Q: What does r2SCAN+rVV10 give for a shorted FeCAP made of (001)-oriented Pca21 Hf0.5Zr0.5O2 and (111)-oriented, titanium-terminated TiN electrodes (8 cation planes thick, ordered alloy, rock-salt TiN strained to fit the film, abrupt single-domain model, polarization counted from cubic fluorite, with Ta in place of all the outermost cations and 1/2 O added for each outermost cation at its top interface, polarized away from the top interface) (remark: the same calculation in HSE06 missed its lab check; the film became distorted at an interface)?
A: The n-type Schottky barrier with polarisation pointing away from the interface is 1.31 eV, the electron Schottky barrier height with polarization pointing toward the interface is 0.37 eV, the Schottky barrier for holes Φ_Bp (P away from the contact) is 3.27 eV and the Schottky barrier for holes Φ_Bp (P toward the contact) is 4.21 eV.

Q: What does HSE06 band edges on the r2SCAN+rVV10 line-up give for a shorted capacitor of polar (Pca21) Hf0.5Zr0.5O2 (111) between Pt(111) electrodes (6 cation planes thick, ordered alloy, fcc Pt strained to fit the film, abrupt single-domain model, polarization counted from cubic fluorite, with 1/2 N added for each outermost cation at its top interface, polarized away from the top interface) (remark: this method missed its lab check; an electrode reconstructed)?
A: The n-type Schottky barrier with polarisation pointing away from the interface is 3.26 eV, the electron Schottky barrier height with polarization pointing toward the interface is 2.83 eV, the Schottky barrier for holes Φ_Bp (P away from the contact) is 2.45 eV and the Schottky barrier for holes Φ_Bp (P toward the contact) is 2.88 eV.

Q: What does RPBE on r2SCAN+rVV10 geometries give for a short-circuited metal-ferroelectric-metal capacitor with (001)-oriented Pca21 Hf0.5Zr0.5O2 and RuAl(110) electrodes (8 cation planes thick, ordered alloy, CsCl-type RuAl strained to fit the film, abrupt single-domain model, polarization counted from cubic fluorite, with 1/2 N added for each outermost cation at its top interface, polarized toward the top interface) (remark: the same calculation in HSE06 missed its lab check)?
A: The n-type Schottky barrier with polarisation pointing away from the interface is 1.42 eV, the electron Schottky barrier height with polarization pointing toward the interface is 1.24 eV, the Schottky barrier for holes Φ_Bp (P away from the contact) is 2.75 eV and the Schottky barrier for holes Φ_Bp (P toward the contact) is 2.93 eV.

Task: estimate the RPBE on r2SCAN+rVV10 geometries result for a shorted capacitor of polar (Pca21) Hf0.5Zr0.5O2 (001) between Ta-ended TaN(111) electrodes (8 cation planes thick, ordered alloy, rock-salt TaN strained to fit the film, abrupt single-domain model, polarization counted from cubic fluorite, with 1/2 N added for each outermost cation at its top interface, polarized toward the top interface) (remark: the same calculation in HSE06 missed its lab check; an electrode reconstructed; the film became distorted at an interface).
Answer: n-type Schottky barrier with polarisation pointing away from the interface 0.95 eV, electron Schottky barrier height with polarization pointing toward the interface 0.82 eV, Schottky barrier for holes Φ_Bp (P away from the contact) 3.19 eV and Schottky barrier for holes Φ_Bp (P toward the contact) 3.31 eV

Q: What does PBEsol on r2SCAN+rVV10 geometries give for a short-circuited W(110)/ZrO2(001)/W(110) capacitor with a polar Pca2_1 film (8 cation planes thick, bcc W strained to fit the film, abrupt single-domain model, polarization counted from cubic fluorite, with 1/2 F added for each outermost cation at its top interface, polarized away from the top interface) (remark: the same calculation in HSE06 missed its lab check)?
A: The n-type Schottky barrier with polarisation pointing away from the interface is 1.06 eV, the electron Schottky barrier height with polarization pointing toward the interface is 1.61 eV, the Schottky barrier for holes Φ_Bp (P away from the contact) is 2.78 eV and the Schottky barrier for holes Φ_Bp (P toward the contact) is 2.24 eV.

Task: estimate the TASK on r2SCAN+rVV10 geometries result for the short-circuited Pt/BaTiO3/Pt heterostructure (tetragonal P4mm film, all layers (001)-oriented) (17 cation planes thick, ending in TiO2, fcc Pt strained to fit the film, abrupt single-domain model, with Hf in place of all the outermost cations at its top interface, polarized toward the top interface) (remark: the same calculation in HSE06 missed its lab check).
Answer: n-type Schottky barrier with polarisation pointing away from the interface 0.50 eV, electron Schottky barrier height with polarization pointing toward the interface 0.82 eV, Schottky barrier for holes Φ_Bp (P away from the contact) 2.13 eV and Schottky barrier for holes Φ_Bp (P toward the contact) 1.81 eV